Simulation summary

crystal & space group & case & theory & remark & result \\
\hline
monoclinic hafnium oxide & #14 & Si incorporated on the Hf sublattice, most stable geometry for each charge state & hybrid DFT (HSE06) & the supercell may bias an open shell's anisotropy; not checked against measurements & dE_f/dε_∥ ((001) biaxial strain, tension positive, charge state +1, E_F = E_VBM) 212 meV/%; dE_f/dε (uniaxial stress ∥ [100], tensile ε > 0, q = +1, E_F = E_VBM) 81 meV/% \\
sapphire (alumina) & - & Au incorporated on the Al sublattice, most stable geometry for each charge state & hybrid DFT (HSE06) & the supercell may bias an open shell's anisotropy; not checked against measurements & dE_f/dε_∥ ((001) biaxial strain, tension positive, charge state -1, E_F = E_VBM) -463 meV/%; rate of change of the formation energy with uniaxial-stress tensile strain along [100], q = -1, Fermi energy at the valence band edge, lowest value over orientations -195 meV/%; maximum strain derivative of the defect formation energy over orientations, uniaxial tension along [100], charge state -1, Fermi level at the VBM -133 meV/% \\
alpha-quartz SiO2 & P3221 & Cr on Si's site, in its lowest form at each charge & DFT (r2SCAN) & the supercell may bias an open shell's anisotropy; not checked against measurements & dE_f/dε for biaxial strain in the (001) plane, tension positive, q = 0 -22 meV/%; strain derivative of the defect formation energy for uniaxial stress along [100] (tensile strain positive), charge state 0, minimum over defect orientations -14 meV/%; highest slope of formation energy vs. tensile strain among defect orientations, uniaxial stress along [100], charge 0 0 meV/% \\